We ran GW (G0W0 from r2SCAN) on ZnMnO3 in R-3 and found that its theoretical energy band gap is 3.17 eV.

We ran HSEsol on Ag2GeTe2Se in Cmc21 (in the unit cell of Ag2GeTe2S) and found that its theoretical energy band gap is 0.85 eV.

When WYbF6 in Fm-3m is calculated with HSE06, the theoretical energy band gap is 0.00 eV.

When Hg3PbTeSe3 in Cm (in the unit cell of CdHg3TeSe3) is calculated with r2SCAN, the theoretical energy band gap is 1.02 eV.

We ran HSE06 on LiK2Cs3Sb2 in R-3m and found that its theoretical energy band gap is 1.56 eV.

We ran HISS on ordered Mg0.5Zn0.5S in I-42d (+3% strain along the [110] axis, no transverse cell relaxation) and found that its theoretical energy band gap is 4.28 eV.

We ran GW (G0W0 from HSE06) on HfTlS2Cl in P21/m (-3% uniaxial strain parallel to [010]) and found that its theoretical energy band gap is 2.65 eV.

We ran DD-r2SCANH on HgZnCd2Be2S6 in Cm and found that its theoretical energy band gap is 2.80 eV.

We ran r2SCAN on Be2HgCdTe4 in P3m1 and found that its theoretical energy band gap is 0.94 eV.

We ran HSE06 on PdIn in P63/mmc (in the unit cell of InCu) and found that its theoretical energy band gap is 0.00 eV. In experiments on unstrained PdIn (B2, Pm-3m), the band gap is 0 eV (a metal, no gap).

We ran HSEsol on Zr4NiSi in I422 and found that its theoretical energy band gap is 0.00 eV.

When Al4InSbAs4 in R3m (-1% (11-20) biaxial strain) is calculated with HSEsol+SOC, the theoretical energy band gap is 1.08 eV.

We ran LDA on Au2InSb in R-3m (+0.8% uniaxial strain parallel to [1-100]) (remark: doubtful: it relaxed to a cell whose proportions differ from the given one's by over 8%) and found that its theoretical energy band gap is 0.00 eV.

We ran GLLB-SC on ZnK2GeCl6 in R3 (-1.5% (10-10) biaxial strain) and found that its theoretical energy band gap is 6.14 eV.

When ordered Mg0.75Cd0.25O in P-6m2 (in the unit cell of Mg3ZnO4) is calculated with r2SCAN-L, the theoretical energy band gap is 2.03 eV.

When YAlO3 (yttrium monoaluminate) in Pnma (pressurized to 6 GPa) is calculated with HSE06, the theoretical energy band gap is 7.42 eV.

We ran r2SCAN on GaZn2AuLa in F222 and found that its theoretical energy band gap is 0.00 eV.

We ran HSE06 on ordered Ba0.5Ca0.5F in R-3m (+1.6% uniaxial strain parallel to [11-20]) and found that its theoretical energy band gap is 0.00 eV.

When NaKH4N2 in Pm is calculated with DD-RSH-CAM, the theoretical energy band gap is 5.42 eV.

We ran DD-RSH-CAM on PbNa2I4 in Cmmm (-1.2% (001) biaxial strain) and found that its theoretical energy band gap is 4.29 eV.

We ran BEEF-vdW on Ga3Cd3As3SeS2 in Cm (remark: doubtful: the gap is so narrow that the bands may be crossed or inverted) and found that its theoretical energy band gap is 0.14 eV.

When R-niobia in C2/m is calculated with DD-r2SCANH, the theoretical energy band gap is 4.46 eV. When Nb2O5 (phase not stated) is measured, the band gap is 3.4 eV (approximate).

We ran HISS+SOC on Au3InSnBi in R3 (+1.8% shear strain between [11-20] and [1-100]) and found that its theoretical energy band gap is 0.00 eV.

We ran HSE06 on In2GeS in I-42d and found that its theoretical energy band gap is 0.58 eV.